[a mean-field microkinetic model on r²SCAN+rVV10//rev-vdW-DF2 (worse than guessing on published processes)] thermal Ru ALD (Ru(dmpd)2 + O3) on Ru(10-11), doses: 10 Pa for 2 s then 100 Pa for 10 s, with 5 s purges, dmpd: 2,4-dimethylpentadienyl (remark: this model missed its lab check; the model has no sink for the precursor's carbon, so any that stays limits growth; saturation is unsure, as dense layers rebuild the surface; self-limited growth): net growth per cycle (GPC) of Ru at 300 °C = 1.4 atoms/nm², net growth per cycle (GPC) of Ru at 400 °C = 1.6 atoms/nm²